Calculated properties

compound, case, method, remark, result
decomposition of surface-bound SiCl3CH3 to surface-bound SiCl2CH3 and chlorine adatom on Ru(0001), -, rev-vdW-DF2, this method missed its lab check, Ea from the adsorbed reactant 0.43 eV; energy of the activated complex relative to the reactant in the gas phase -0.23 eV
reaction Mo(CH3C(CH2)(CH3)N)((CH3)3CN)Cl2* → Mo((CH3)3CN)Cl2* + CH3C(CH2)(CH3)N* on Mo(110), -, rev-vdW-DF2, "this method missed its lab check; the barrier may be far too high, as the path may not begin at the reactant's lowest pose; further bonds break past the saddle", Ea from the adsorbed reactant 0.68 eV
reaction ring-C6* → chain-C6* on Co/Si-terminated CoSi(100), "chain-C6: a chain of bare carbon atoms, ring-C6: a ring of bare carbon atoms", optB88-vdW//rev-vdW-DF2, "the same calculation in rev-vdW-DF2 missed its lab check; the surface itself rearranges; the barrier may be too low, as DFT didn't follow the whole path", Ea from the adsorbed reactant 0.59 eV
reaction CHC* → CH* + C* on Al/Sc-terminated Al3Sc(111) precovered with 13.8 Al per nm², supercell area of 1.16 nm², r²SCAN+rVV10//rev-vdW-DF2, "the same calculation in rev-vdW-DF2 missed its lab check on clean surfaces' barriers; the barrier may be too high, as the path starts above the reactants' lowest state", "Ea from the adsorbed reactant 0.98 eV; transition-state energy relative to the separately adsorbed products 2.08 eV; transition-state energy relative to that on the clean surface, both referenced to the gas phase -0.35 eV"
the reaction N2* → 2 N* on Si-terminated tetragonal WSi2(112), -, r²SCAN+rVV10//rev-vdW-DF2, the same calculation in rev-vdW-DF2 missed its lab check; the surface itself rearranges, Ea from the adsorbed reactant 1.02 eV; energy of the activated complex relative to the reactant in the gas phase 0.89 eV
"surface reaction CH2CCHCC_ads → CHCCHCC_ads + H_ads on NiAl(110), Al/Ni termination", -, RPBE//rev-vdW-DF2, -, Ea from the adsorbed reactant 1.23 eV
surface reaction H2(ad) → 2 H(ad) on Rh(111) with coadsorbed CH2CHCH2 (2.0 nm⁻²), supercell area of 1.01 nm², rev-vdW-DF2, this method missed its lab check on clean surfaces' barriers; it may split as it lands, Ea from the adsorbed reactant 0.01 eV
"surface reaction CH3NH2_ads → CH2NH2_ads + H_ads on CoAl(110), Al/Co termination", -, optB88-vdW//rev-vdW-DF2, the same calculation in rev-vdW-DF2 missed its lab check, Ea from the adsorbed reactant 0.89 eV; energy of the activated complex relative to the reactant in the gas phase -0.21 eV
the reaction CHCO* → CHC* + O* on Ir(211), -, RPBE//rev-vdW-DF2, -, Ea from the adsorbed reactant 1.73 eV
the reaction Cu(iPr-amd)* → Cu(CH3CH(CH2)NC(CH3)NCH(CH3)CH3)* + H* on Al-terminated θ-CuAl2(001) precovered with 6.6 CH3 per nm², "1.83 nm² cell, iPr-amd: N,N'-diisopropylacetamidinate", rev-vdW-DF2, "this method missed its lab check on clean surfaces' barriers; the surface itself rearranges; the layer rearranges into a higher form than its reference, and a lower one may exist", "Ea from the adsorbed reactant 1.80 eV; energy of the activated complex relative to the reactant in the gas phase -1.47 eV; transition-state energy relative to that on the clean surface, both referenced to the gas phase 1.39 eV"
the reaction CHNH* → CH* + NH* on N/Ti-terminated TiN(100), -, r²SCAN+rVV10//rev-vdW-DF2, the same calculation in rev-vdW-DF2 missed its lab check, Ea from the adsorbed reactant 1.76 eV
Ru(C2H5)Cl3(a) → RuCl3(a) + C2H5(a) at the Al-terminated RuAl(100) surface, -, rev-vdW-DF2, this method missed its lab check, Ea from the adsorbed reactant 1.43 eV
SiFN(CH3)2(a) → N(CH3)2(a) + SiF(a) on the (110) face of CsCl-prototype RuSi terminated by both Ru and Si, -, optB88-vdW//rev-vdW-DF2, the same calculation in rev-vdW-DF2 missed its lab check, Ea from the adsorbed reactant 1.02 eV
decomposition of surface-bound CH3CH2OH to surface-bound CH3CHOH and hydrogen adatom on Ni(111), -, r²SCAN+rVV10//rev-vdW-DF2, the same calculation in rev-vdW-DF2 missed its lab check, Ea from the adsorbed reactant 0.95 eV; energy of the activated complex relative to the reactant in the gas phase 0.12 eV
reaction Ti(cyclo[CCHCHCHCH])(N(CH3)2)3* → Ti(N(CH3)2)3* + cyclo[CCHCHCHCH]* on Al-terminated γ-TiAl(110), -, RPBE//rev-vdW-DF2, "may include the slab's own magnetism; a lower path, on which other bonds change too, may exist; the barrier may be too low, as DFT didn't follow the whole path", Ea from the adsorbed reactant 0.70 eV
"dissociation of adsorbed MoOCl4 into adsorbed MoOCl3 and Cl on Mo-covered, Si-terminated tetragonal MoSi2(112) (19.4 Mo nm⁻²)", supercell area of 1.24 nm², optB88-vdW//rev-vdW-DF2, the same calculation in rev-vdW-DF2 missed its lab check on clean surfaces' barriers; the surface itself rearranges; the layer rearranges into a lower form than its reference; an adsorbed state may be short-lived; it may split as it lands; the saddle has no imaginary mode on a rigid slab; an earlier saddle may be higher; the top lies below the separated reactants or products, Ea from the adsorbed reactant -0.06 eV